First-principles data

formula; symmetry; case; functional; remark; result
amorphous In-Zn mixed oxide with a molar In-to-Zn ratio of 1:5; -; "O atom (neighbours Zn at 1.96 Å (which has 4 O), Zn at 1.98 Å (4 O), Zn at 2.13 Å (4 O), In at 2.17 Å (5 O); 2.84 Å from the defect) at an O vacancy (charge 0; the missing O was bonded to 4 Zn; nearest metals Zn at 1.7 Å, Zn at 1.9 Å, Zn at 2.1 Å, Zn at 2.8 Å and Zn at 2.9 Å), smeared by 1 eV, energy axis anchored to the peak position measured for ZnO"; r2SCAN with half a core hole; "not checked against measurements; a learned potential made the glass; it may ionize in a larger cell"; "oxygen K-edge photoabsorption cross section at peak 1 of 5 0.95 Mb; O K-edge XAS peak cross-section (peak 2 of 5) 1.05 Mb; σ_peak (O K-edge XAS, peak 3 of 5) 1.09 Mb; σ_peak (O K-edge, peak 4 of 5) 0.55 Mb; σ_peak (O K-edge, peak 5 of 5) 0.46 Mb"
F diffusion along the Σ19 (116)[1-10] symmetric tilt grain boundary in bcc W; -; -; RPBE; the same calculation in r2SCAN missed its lab check; "migration barrier of the F_W–V_W complex in the [1-10] direction 1.96 eV; migration barrier of the F_W–V_W complex in the [33-1] direction 3.20 eV; interstitial F migration energy along [1-10] 0.83 eV; interstitial F migration energy along [33-1] 3.16 eV"
amorphous In-Ga mixed oxide with a molar In-to-Ga ratio of 1:2; -; "O atom (neighbours Ga at 1.91 Å (which has 4 O), Ga at 1.96 Å (5 O), In at 2.15 Å (4 O); 5.92 Å from the defect) at an O vacancy holding one H (charge 0; as H on metal; the missing O was bonded to 3 Ga; nearest metals Ga at 1.6 Å, Ga at 2.2 Å, Ga at 2.6 Å, Ga at 2.8 Å and Ga at 3.1 Å)"; LAK on r2SCAN geometries; "not checked against measurements; a learned potential made the glass; this form is never the stable one in HSE06"; "one-third of the trace of the ¹⁷O hyperfine tensor -53.7 MHz; principal ¹⁷O hyperfine coupling constant of smallest magnitude -40.4 MHz; principal ¹⁷O hyperfine coupling constant of intermediate magnitude -40.9 MHz; ¹⁷O hyperfine coupling Azz (largest-magnitude principal value) -79.9 MHz"
Si(110) with adsorbed H covering the rest of the surface; -; band of the Ge-H stretch of GeH bonded to Ge and two Si (one mode per cell) at the reacting site before the step CH3* + H* → CH4(g) (at two bonded surface atoms (Ge-CH3 and Ge-H)), cell area 1.3 nm²; rev-vdW-DF2; not checked against measurements; IR intensity per cell from the dynamic dipole normal to the surface 15 km/mol
OH/H2O-terminated AlN(0001) (3:1, one ligand on every top Al) after HF adsorption at 4.0 nm⁻²; -; removal of one surface atom as NH3(g), 1.00 nm² surface cell; RPBE//r2SCAN+rVV10; "not checked against measurements; a rebuilt layer, which a real surface needn't reach; an upper bound; the polar slab has an unscreened field; the starting surface has a lower form"; removal energy at the easiest site found, with any ligands taken from the surface 1.35 eV
short-circuited TiN(111)/AlN(0001)/TiN(111) capacitor with a wurtzite film and Ti-terminated electrodes; -; 8 cation planes thick, rock-salt TiN strained to fit the film, abrupt single-domain model, with 1/3 N removed for each outermost cation at its top interface, polarized away from the top interface; PBEsol with a finer k-mesh on r2SCAN+rVV10 geometries; "not checked against measurements; includes any change in the interface's reconstruction"; energy change from the stoichiometric interface (relative to N2 at 0 K, uncorrected) 3.46 eV per N removed
decomposition of surface-bound CCHCHCO to surface-bound CCHCHC and oxygen adatom on Pt(111); -; -; rev-vdW-DF2; -; "transition-state C–O bond length for the bond being broken 1.97 Å; imaginary frequency of the transition state (magnitude, rigid slab) 442 1/cm; q_Bader(ads) at the TS -0.76 e; zero-point vibrational energy correction to the forward reaction barrier -0.09 eV"
In2O3 (amorphous); -; O atom (bonded to 4 In at 2.09 to 2.39 Å), pristine, quenched model 6; r2SCAN meta-GGA; "such values missed their lab check; a learned potential made the glass"; "¹⁷O QCC (C_Q) 2.60 MHz; ηQ 0.86"
protolytic ligand exchange Al(CH3CH(CH3)O)(CH3)2 + CH3CH2OH → Al(CH3CH(CH3)O)(CH3CH2O)(CH3) + CH4 in the gas phase; -; -; transition-state theory with Eckart tunneling on ωB97M-V//ωB97X-D3(BJ); "this method missed its lab check on rates; overstated, as the saddle lies below the reactants"; "decadic logarithm of the fraction of reactive collisions in the infinite-pressure limit at 100 °C -4.8; decadic logarithm of the fraction of reactive collisions in the infinite-pressure limit at 200 °C -5.2; decadic logarithm of the fraction of reactive collisions in the infinite-pressure limit at 300 °C -5.5; decadic logarithm of the fraction of reactive collisions in the infinite-pressure limit at 400 °C -5.6"
clean m-HfO2(001); -; "etch step *HfF2 + HF(g) → *HfF2-F + H (on 1 O), where F is shared with Hf (HF splitting its H-F bond; once the site has reacted with 2 HF), 1.06 nm² surface cell"; rev-vdW-DF2//r2SCAN+rVV10; "not checked against measurements; the surface is metastable, as it has a lower form"; adsorption energy E_ads prior to reaction, with negative values for exothermic adsorption -0.48 eV
MgZn3Se4; P-43m; P on Mg's site, an ordered alloy; r2SCAN meta-GGA; -; "dNN(P–Se) at q = +3 2.27 Å; distance of the P atom from the lattice site, charge +3 0.03 Å; dNN(P–Se) at q = +2 2.42 Å; distance of the P atom from the lattice site, charge +2 0.01 Å; dNN(P–Se) at q = +1 2.53 Å; distance of the P atom from the lattice site, charge +1 0.00 Å"
CH3CH(CH3)NCH on the Ni/Si-terminated NiSi(010) surface (b < a < c setting); -; -; RPBE//rev-vdW-DF2; the same calculation in rev-vdW-DF2 missed its lab check; energy of formation from CH4(g), NH3(g) and H2(g) 3.90 eV
wurtzite gallium nitride; -; interstitial F neighboring Fe incorporated on the Ga sublattice, spin magnetic moments of 3 and 4 μB in charge states +1 and 0, respectively, metastable in charge state +1; r2SCAN meta-GGA; "the same atoms are lower as another defect; the pair isn't bound at some charges; one charge would lose its carrier to a band; such values missed their lab check"; "effective vibrational quantum ħΩ at charge +1 along the generalized coordinate Q between charge states +1 and 0 30 meV; reorganisation energy λ for q = 0, starting at the q = +1 equilibrium geometry 0.26 eV; HR factor, q = 0, starting at the q = +1 geometry 4.3; effective vibrational quantum ħΩ at charge 0 along the generalized coordinate Q between charge states +1 and 0 43 meV; photoluminescence linewidth at 0 K for recombination of a conduction-band electron with the defect in charge state +1 0.34 eV"
monoclinic zirconium dioxide; -; Si incorporated on the Zr sublattice neighboring Ca incorporated on the Zr sublattice, q = -2; r2SCAN meta-GGA; such values missed their lab check; "O 1s BE shift vs. defect-free bulk in the initial-state approximation (single atom 3.9 Å from the defect centre, higher-valued of 2 environments at this distance) -0.28 eV; O 1s XPS binding energy shift from the pristine host (initial-state approximation, one atom 4.3 Å away from the defect center) -0.80 eV"
*CH3CH2I → *CH3CHI + *H on Mo(110) predosed with fluorine to 10.7 atoms nm⁻²; -; surface cell area 1.12 nm²; harmonic transition-state theory on RPBE//rev-vdW-DF2; "the layer has a lower arrangement that the search missed; the layer rearranges into a higher form than its reference, and a lower one may exist; any barrier to entering the layer is left out"; log10 of the probability of reaction per impinging gas molecule at 300 °C, provided the layer does not block it -17.4
gas-phase dissociative ionization e⁻ + CoCp(NCMe) → CoCp⁺ + MeCN + 2 e⁻; -; NCMe: acetonitrile; B2GP-PLYP-D3(BJ)//ωB97X-D3(BJ); "not checked against measurements; a ground state's spin is unsure; spin-contaminated"; thermochemical threshold at 0 K 7.98 eV
O vacancy in the near-interface region of amorphous Al2O3 on a single MoS2 layer; -; within a-Al2O3, 6.2 Å beyond interface 1, first shell of 3 Al; r2SCAN+rVV10; "one site in one model; a nearby site is lower; a lower state of another sort isn't counted; includes a wider rearrangement of the stack; not converged with the cell's size; a lower structure may be missing; the same calculation in HSE06 missed its lab check"; effective correlation energy U for defect charge q = +1 -0.85 eV
clean Ir(111); -; "C atom (in C2H5Ga; bonded to 2 H, C and Ga) of reacted GaEt3 (split into C2H5Ga (on Ir) and 2 × C2H5 (on Ir)), surface concentration Γ = 0.98 nm⁻²"; PBEsol ΔSCF on r2SCAN+rVV10 geometries; "its lab check passed, but had no case like this; other products may be lower"; C 1s binding energy (referenced to the Fermi level, calibrated to one measured line) 283.79 eV
amorphous phase of GeO2; -; one H2 molecule, at one cell's bottleneck, in a ring of 7 Ge and 7 O atoms, centred 2.31 Å from the nearest atom of the undisturbed glass, closest contact H to O 2.49 Å, at the transition state; r2SCAN+rVV10; "a learned potential made the glass; one of the path's saddles is unconfirmed, so the barrier may be too low"; "highest harmonic vibrational wavenumber of the guest in the rigid glass 4400 1/cm; 2nd highest harmonic frequency of the guest (host atoms fixed) 530 1/cm; 3rd largest harmonic wavenumber of the guest species with the host immobilized 400 1/cm; 4th highest harmonic normal-mode frequency of the gas species with the glass network fixed 320 1/cm; 5th highest harmonic normal-mode frequency of the gas species with the glass network fixed 240 1/cm"
initially bare hexagonal La2O3(0001), after adsorbing 7.5 HCl per nm²; -; 1.20 nm² cell; r2SCAN+rVV10; "a rebuilt layer, which a real surface needn't reach; from a provisional projection"; "mean ICOHP in the unmodified structure for the back bonds to O that remain intact when surface La binds 4 added Cl and is lifted -2.80 eV; ⟨ICOHP⟩ of intact La–O back bonds after modification (lifted surface La carrying 4 added Cl) -4.42 eV"
titanium carbide (TiC); #225; vacancy-mediated Cd diffusion, substituting for C, as a complex with a vacant C site; r2SCAN meta-GGA; -; "magnetic moment of the cadmium atom in the minimum-energy configuration 0 Bohr magnetons; ground-state relaxation volume 17.5 Å^3; minimum Cd-Ti distance in the ground state 2.45 Å; minimum Cd-C distance in the ground state 3.04 Å"
F-43m phase of BAs with Be-for-B substitution at 6.25% of the B positions (doping level 2.3×10²¹ cm⁻³); -; periodically doped with neutral impurities, r2SCAN cell parameters from before doping, excluding SOC; HSE06 on r2SCAN geometries; not checked against measurements; "free-hole count per dopant 1; theoretical host Eg without dopants 1.820 eV"
gas-phase dissociative ionization e⁻ + ScCp2(SiH3) → ScCp(SiH3)⁺ + Cp + 2 e⁻; -; -; B2GP-PLYP-D3(BJ)//ωB97X-D3(BJ); not checked against measurements; thermochemical threshold at 0 K 10.69 eV
BaTiO3-based perovskite alloy with 2 Sr on the Ba sublattice and 2 Hf on the Ti sublattice per 8 formula units; -; solid solution modeled by a single SQS, zero applied stress, Cm space group, a ≤ b ≤ c in pseudocubic notation; DFT-LDA; "not checked against measurements; includes local shifts around the defects"; "average polar displacement of Ti along a 0.049 Å; avg. Ti polar shift ∥ b 0.049 Å; average polar displacement of Ti along c 0.151 Å"